When MnV3S6 (space group P6322) is calculated with DFT-r2SCAN, the log moment slope with log volume is 1.68 and the hydrostatic bulk modulus is 57.3 GPa. We ran DFT-r2SCAN on Sr2CaPd6Pt3 (space group R-3m) and found that its width of hyperbolic range is 0.00 eV and its mean interband ε2 from 800 to 2500 nm is 42. We ran DFT-r2SCAN on In₅Ga₆Sn (space group C2/m, monoclinic) and found that its unscreened plasma energy of free electrons is 9.33 eV, its least unscreened plasma energy over polarisations is 8.81 eV, its lowest plasmon is 12.29 eV, its plasmonic quality −ε1/ε2 at 633 nm is 2.1, its sunlight absorbed by an opaque piece is 10 % and its daylight through a 10 nm film is 11 %. We ran DFT-HSE06 on RbZnScSe₃ (space group Cmcm, orthorhombic) and found that its calculated band gap is 2.58 eV. We ran DFT-r2SCAN on Ba₂Zn₂In (space group Cmmm, orthorhombic) and found that its calculated band gap is 0.00 eV. When Sc₂(SO₃)₃ (space group P6₃/m, hexagonal) is calculated with DFT-HSE06, the calculated least direct gap is 5.23 eV and the calculated band gap with spin-orbit coupling is 5.11 eV. We ran r2SCAN shifted to the HSE06 gap on Pb₂TmSbO₆ (space group C2/m, monoclinic) (remark: 4f levels left out) and found that its onset of direct absorption at 1 per μm is 3.58 eV, its calculated onset above band gap is 0.16 eV, its onset of direct absorption at 10 per μm is 4.46 eV, its direct absorption at 589 nm is 0.00 per μm and its efficiency of an ideal solar cell 0.5 μm thick by direct absorption is 0.8 %. We ran r2SCAN+U+rVV10 on K₂MnI₄ (space group P2₁/m, monoclinic) and found that its mean Bader basin volume (K) is 23.4 Å³, its mean Bader basin volume (Mn) is 16.1 Å³ and its mean Bader basin volume (I) is 56.1 Å³. We ran r2SCAN+rVV10 on TlAuSnTe₂ (space group P2/c, monoclinic) and found that its plasma frequency is 1.11 eV, its rms Fermi velocity is 4.62 ×10⁵ m/s, its resistivity times mean free path is 218 ×10⁻¹⁶ Ω m², its lowest plasma frequency is 0.59 eV, its highest plasma frequency is 1.65 eV and its resistivity times mean free path along best axis is 117 ×10⁻¹⁶ Ω m². When YZr₂Al (space group Cmcm, orthorhombic) is calculated with DFT-r2SCAN, the states at the Fermi level per eV per atom of its element (Y 4d) is 0.86, the states at the Fermi level per eV per atom of its element (Zr 4d) is 1.12 and the states at the Fermi level per eV per atom of its element (Al 3p) is 0.76. When Cu₃Pt₃S₈ (space group R3̄m, rhombohedral) is calculated with DFT-r2SCAN, the states at the Fermi level per eV per atom of its element (Cu 3d) is 0.39, the states at the Fermi level per eV per atom of its element (Pt 5d) is 0.038 and the states at the Fermi level per eV per atom of its element (S 3p) is 0.18. We ran DFT-r2SCAN on Gd₃NiPdAgIn₃ (space group P6̄, hexagonal) and found that its mean Bader charge (Gd) is 1.49 e, its mean Bader charge (Ni) is -0.83 e, its mean Bader charge (Pd) is -1.50 e, its mean Bader charge (Ag) is -1.17 e and its mean Bader charge (In) is -0.33 e.